Calculated properties

Pt<sub>6</sub>SSe<sub>10</sub>Te, nanosheet by DFT (PBEsol) -> mixing energy relative to isostructural Pt<sub>3</sub>Se<sub>5</sub>S and Pt<sub>3</sub>TeSe<sub>5</sub> sheets -0.237 meV/atom